Calculated properties

With r2SCAN molecular dynamics, we obtain for one impact of a neutral 4 eV Xe atom on bare Pt(111) (incident at 45° from the normal, on a line that passes 1.63 Å from Pt at the top and 1.95 Å from Pt at the top, slab at 0 K, depths below the host's highest atom, negative above it) (remark: one trajectory, not a mean) a kinetic energy of the projectile (at 1.3 fs) of 4.05 eV, a kinetic energy of the projectile (at 27.2 fs) of 4.09 eV, a kinetic energy of the projectile (at 53.7 fs) of 4.13 eV, a kinetic energy of the projectile (at 80.1 fs) of 4.06 eV, a kinetic energy of the projectile (at 107 fs) of 3.72 eV and a kinetic energy of the projectile (at 135.9 fs) of 2.89 eV.